Simulation summary

Li2MnScCrO5 (Cc, no. 9) | r2SCAN | cell volume per atom 10.0 Å³ per atom
Ru-Au compound Ru3Au5 (Cmcm, no. 63) | r2SCAN | cell volume per atom 16.0 Å³ per atom